Simulation summary

With r²SCAN+rVV10, we obtain for a tetragonal Ni2B(110)/hexagonal NbB2(11-20) stack, lattice match 3 a work of separation of 4.68 J/m², a shortest distance across of 1.97 Å and a contact potential of -0.0141 eV. Calculations on a film of Ta on AlP(110) with r2SCAN yield an interface energy of 0.736 J/m². Calculations on ZrO2 with an Y metal gate with r2SCAN (remark: a learned potential made the glass; this method failed a lab check: effective work function on HfO₂) yield an effective work function of 3.57 eV. With HSE06 + SOC, we obtain for the junction between In0.5625Ga0.4375As and In0.75Al0.25As on a (001) In0.625Al0.375As substrate an electron barrier from the first layer into the second of 0.209 eV, a hole barrier from the first layer into the second of 0.117 eV, a calculated first layer's gap of 0.540 eV and a calculated second layer's gap of 0.866 eV. Calculations on P63/mmc MoSe2(0001) on P-3m1 La2O3(0001) with r²SCAN+rVV10 yield a work of separation of 0.363 J/m², a shortest distance across of 3.16 Å and an interface dipole of 0.0504 eV. Calculations on Pm-3m SrMg(110) on F-43m ZnTe(110) with r²SCAN+rVV10 yield a shortest distance across of 2.89 Å and an interface dipole of -1.47 eV. Calculations on a fcc Cu(100)/triclinic HfZrO4(001) [baddeleyite (001)] stack with r²SCAN+rVV10 (remark: this method failed a lab check: work of separation) yield a work of separation of 1.30 J/m². With r²SCAN+rVV10 with HSE06 band edges, we obtain for a face-centered cubic Al(111) contact on rhombohedral B(10-11), lattice match 2 (remark: this method failed a lab check: a barrier's change between two metals on one substrate) an electron barrier of 1.53 eV and a hole barrier of 0.525 eV. With r²SCAN+rVV10 with HSE06 band edges, we obtain for a vertical HfSSe/HfS3 heterostructure of monolayers (remark: this method failed a lab check: barrier for holes) a hole barrier from the lower sheet into the upper of -0.378 eV. With r²SCAN+rVV10 with HSE06 band edges, we obtain for a face-centered cubic Rh(111) contact on cubic Ge(111) (remark: this method failed a lab check: a barrier's change between two metals on one substrate) an electron barrier of 0.733 eV and a hole barrier of -0.0616 eV. Experiment gives Rh on Ge a Schottky barrier for electrons of 0.4 eV (300 K, n-type). With r²SCAN+rVV10, we obtain for a Ni(111)/Al2O3(0001) (corundum type) stack a spacing of 1.93 Å. Calculations on C2/m Ni3Sn4(001) on F-43m GaSb(100) with r²SCAN+rVV10 with HSE06 band edges (remark: this method failed a lab check: a barrier's change between two metals on one substrate) yield an electron barrier of 0.591 eV and a hole barrier of 0.0236 eV.